Calculated properties

* spinel MnFe$_{2}$O$_{4}$, start: r²SCAN+U: spin-polarised G0W0 from r²SCAN+U G0W0 quasiparticle energy of the lowest unoccupied d level measured from E$_{C}$ (r2SCAN+U start) 0.00 eV